| Formula | Space group | Method | Remark | Energy of mixing from YScAlN3 and InScAlN3 in the Imm2 structure [meV/atom] |
|---|---|---|---|---|
| YInSc2Al2N6 | C2 | WC | doubtful: it includes the strain energy of another functional's geometry | -11.84 |